Calculated properties

Task: estimate the DFT (r2SCAN) result for Ta5V16S40 in #6.
Answer: maximum magnetic moment on an individual atom 1.75 μB, magnetization 0.00 T and energy of the lowest non-ferromagnetic order relative to the ferromagnetic state -9 meV per magnetic atom

Task: estimate the DFT (r2SCAN) result for V4Ni12Cu3Zn in #11.
Answer: modulus of rigidity 90 GPa and E 237 GPa

Task: estimate the r²SCAN+rVV10 result for CdZnSb2 in #19.
Answer: bulk modulus B0 52 GPa

Q: What does DFT (r2SCAN) give for a (101) slab of RbCeSnSe4 in #125?
A: The surface formation energy is 0.13 J/m².

Task: estimate the DFT (r2SCAN) result for Nb2WRe5N12 in Cm.
Answer: calculated density 11.08 g/cm3, E_compound − E_competing phases 39 meV per atom, cohesive energy 6.16 eV atom⁻¹ and density of states at the Fermi level 0.32 per eV per atom

Q: What does DFT (r2SCAN) give for the (110) surface of C15 HfCo2 in Fd-3m?
A: The surface formation energy is 2.63 J/m².

Task: estimate the r²SCAN+rVV10 result for a (001) slab of Ba3ScRuAsO4 in #129.
Answer: WF 1.10 eV

Q: What does DFT (r2SCAN) give for LiCaGaN2 in P21/c?
A: The calculated density is 4.09 g/cm3 and the cohesive energy is 4.07 eV atom⁻¹.
In the lab, LiCaGaN2 (monoclinic) shows a density of 4.042 g/cm³ (173 K, calculated from X-ray cell).

Task: estimate the hybrid DFT (HSE06) result for CaSb2O4 in #135.
Answer: net magnetization 0.00 μB/atom

Task: estimate the derived from HSE06, and from the study of a defect (r²SCAN, against HSE06's band edges) result for H_i in LiGa2ZrTa3O13 in #4.
Answer: defect formation energy of hydrogen in the +1 charge state at the hydrogen donor transition level 1.61 eV

Q: What does DFT (r2SCAN) give for a (111) slab of Sc2Ru4SnTe in #123?
A: The surface formation energy is 2.02 J/m².

Task: estimate the DFT (r2SCAN) result for MgIr2O4 in #227.
Answer: net magnetization 0.00 μB/atom

Task: estimate the DFT (PBEsol) result for a (11-22) slab of Zr5Pb3O in #193.
Answer: surface formation energy 1.31 J/m²

Q: What does the study of a defect in DD-RSH-CAM (on r²SCAN's structures) give for Va_O in Ac2O3 in #164?
A: The anion vacancy donor level below the conduction band minimum (DD-RSH-CAM) is 1.14 eV, the DD-RSH-CAM acceptor transition level of the defect relative to the valence band maximum is 5.48 eV and the distance of the deepest charge transition level from the closer band edge, calculated with DD-RSH-CAM is 1.88 eV.

Task: estimate the DFT (r2SCAN) result for CuMnVO4 in #63.
Answer: maximum magnetic moment on an individual atom 4.10 μB, magnetization 0.00 T and energy of the lowest non-ferromagnetic order relative to the ferromagnetic state -15 meV per magnetic atom

Task: estimate the hybrid DFT (HSE06) result for GaRhO3 in #12.
Answer: ΔEf -1.43 eV atom⁻¹

Task: estimate the hybrid DFT (HSE06) result for MgWOsZn in #216.
Answer: theoretical VBM–CBM gap 0.22 eV

Q: What does DFT (r2SCAN) give for Sc2Co3Ge in #194?
A: The cell volume per atom is 14.4 Å3/atom.

Task: estimate the DFT (r2SCAN) result for the (221) surface of Ti2WNi in Fm-3m (no spin).
Answer: surface formation energy 2.68 J/m²

Task: estimate the hybrid DFT (HSE06) result for InAlO3 in #148.
Answer: theoretical Eg (direct) 4.61 eV and calculated density 6.03 g/cm3

Task: estimate the r²SCAN+rVV10 result for TlAgTe2 in #129.
Answer: bulk modulus B0 35 GPa

Task: estimate the DFT (r2SCAN) result for Th3CN2 in #164.
Answer: cell volume per atom 18.0 Å3/atom

Q: What does DFT (r2SCAN) give for BaTa2O6 in Pmma?
A: The cell volume per atom is 14.1 Å3/atom.

Task: estimate the r²SCANh result for Cu2Nb7TcO20F in Cm.
Answer: theoretical Eg (direct) 1.67 eV, calculated density 5.94 g/cm3 and E_compound − E_competing phases 68 meV per atom

Q: What does r²SCAN+U give for the (10-14) surface of NiMnAl2O6 in R3?
A: The surface formation energy is 1.77 J/m².

Q: What does DFT (r2SCAN) give for Ti2AgCd in #99?
A: The ΔEf is -0.07 eV atom⁻¹.

Q: What does DFT (r2SCAN) give for RhIrPt in #164?
A: The calculated density is 18.83 g/cm3, the E_compound − E_competing phases is 10 meV per atom, the cohesive energy is 6.11 eV atom⁻¹ and the density of states at the Fermi level is 1.19 per eV per atom.

Q: What does DFT (r2SCAN) give for Hg2BeF4 in #13?
A: The calculated density is 7.17 g/cm3, the E_compound − E_competing phases is 25 meV per atom and the cohesive energy is 3.43 eV atom⁻¹.

Q: What does DFT (r2SCAN) give for Hf3Sn2O8 in #14?
A: The bulk modulus B0 is 69 GPa.

Task: estimate the hybrid DFT (HSE06) result for In4Ga3O9(AsO4) in R-3.
Answer: theoretical VBM–CBM gap 2.42 eV

Task: estimate the hybrid DFT (HSE06) result for Ga8SbAs7 in #216.
Answer: p-type Fermi surface complexity factor calculated with the HSE06 hybrid functional 1.9, mh* in the lightest direction (HSE06) 0.36 m₀, HSE06 hole effective mass along the heaviest direction 0.36 m₀, minimum vertical separation between the two highest valence bands near the VBM (HSE06) 0.00 eV, assured hole complexity factor calculated with the HSE06 hybrid functional 1.9 and assured HSE06 hole DOS effective mass 0.54 m₀

Q: What does DFT (r2SCAN) give for Sr2Ag2SeSF2 in #51?
A: The ε∞ (r2SCAN) is 4.90.